With DFT (r2SCAN), we obtain for monoclinic KH4C2PO6 (space group P21, monoclinic) a C44 of 14.0 GPa, a C55 of 17.8 GPa, a C66 of 11.9 GPa, a C15 of 10.2 GPa, a C25 of -3.1 GPa and a C35 of 7.7 GPa.
Calculations on tetragonal V2FeRu3 (space group P4/mmm, tetragonal) with DFT (r2SCAN) yield a Fermi-level DOS projected onto V 3d orbitals (per eV per V atom) of 1.17, a Fermi-level DOS projected onto Fe 3d orbitals (per eV per Fe atom) of 0.82 and a Fermi-level DOS projected onto Ru 4d orbitals (per eV per Ru atom) of 0.40.
With hybrid DFT (HSE06), we obtain for monoclinic Rb3CaNp2S6 (space group C2/m, monoclinic) a theoretical energy band gap of 0.6 eV.
Calculations on monoclinic Ca3Cu2Si4O14 (space group C2/c, monoclinic) with DFT (r2SCAN) (remark: elastically unstable) yield a C11 of 80.3 GPa, a C12 of 70.6 GPa, a C13 of 43.1 GPa, a C22 of 175 GPa, a C23 of 69.1 GPa and a C33 of 146 GPa.